DFT results

an O vacancy holding one H in amorphous In-Zn oxide (In:Zn = 1:5), charge -1, with H bonded to Zn at 1.61 Å, Zn at 1.68 Å, Zn at 2.13 Å, and 2.50 Å from the nearest O by r2SCAN meta-GGA (remark: a learned potential made the glass; this method's wavenumbers just missed their lab check) → ω_max of H (harmonic) 1854 cm^-1, q_Bader(H) -0.45 e
an O vacancy holding one H in amorphous In-Ga-Zn oxide (In:Ga:Zn = 2:1:2), charge -1, with H bonded to Ga at 1.56 Å, Ga at 1.86 Å, and 2.24 Å from the nearest O by r2SCAN meta-GGA (remark: a learned potential made the glass; this method's wavenumbers just missed their lab check) → ω_max of H (harmonic) 1976 cm^-1, q_Bader(H) -0.44 e
an O vacancy holding one H in amorphous In-Ga-Zn oxide (In:Ga:Zn = 5:1:6), charge -1, with H bonded to Zn at 1.71 Å, In at 1.83 Å, and 2.51 Å from the nearest O by r2SCAN meta-GGA (remark: a learned potential made the glass; this method's wavenumbers just missed their lab check) → ω_max of H (harmonic) 1510 cm^-1, q_Bader(H) -0.45 e
V_OH defect (one H inside an O vacancy) in a-In-Ga-Zn-O with In:Ga:Zn = 1:1:4, charge -1, H coordinated by 2 Zn (1.58 Å, 1.70 Å), nearest-neighbour O of H at 2.24 Å by r2SCAN meta-GGA (remark: a learned potential made the glass; this method's wavenumbers just missed their lab check) → ω_max of H (harmonic) 1796 cm^-1, q_Bader(H) -0.41 e
H_i in a-InGaZnO₄, charge state -1, H bonded to Zn (1.71 Å) and In (1.89 Å), closest O 2.59 Å away from H by r2SCAN meta-GGA (remark: a learned potential made the glass; this method's wavenumbers just missed their lab check) → ω_max of H (harmonic) 1581 cm^-1, q_Bader(H) -0.46 e
an O vacancy holding one H in amorphous In-Ga-Zn oxide (In:Ga:Zn = 2:3:1), charge +1, with H bonded to Ga at 1.61 Å, In at 2.09 Å, and 2.68 Å from the nearest O by r2SCAN meta-GGA (remark: a learned potential made the glass; this method's wavenumbers just missed their lab check) → ω_max of H (harmonic) 1751 cm^-1, q_Bader(H) -0.46 e
H interstitial in amorphous In-Ga-Zn-O (In:Ga:Zn = 1:3:2), charge -1, H coordinated by 2 Zn (1.68 Å, 1.72 Å), nearest-neighbour O of H at 2.40 Å by r2SCAN meta-GGA (remark: a learned potential made the glass; this method's wavenumbers just missed their lab check) → ω_max of H (harmonic) 1564 cm^-1, q_Bader(H) -0.45 e
an O vacancy holding one H in amorphous In-Ga-Zn oxide (In:Ga:Zn = 1:3:6), charge +1, with H bonded to Ga at 1.68 Å, Ga at 1.69 Å, and 2.66 Å from the nearest O by r2SCAN meta-GGA (remark: a learned potential made the glass; this method's wavenumbers just missed their lab check) → ω_max of H (harmonic) 1681 cm^-1, q_Bader(H) -0.46 e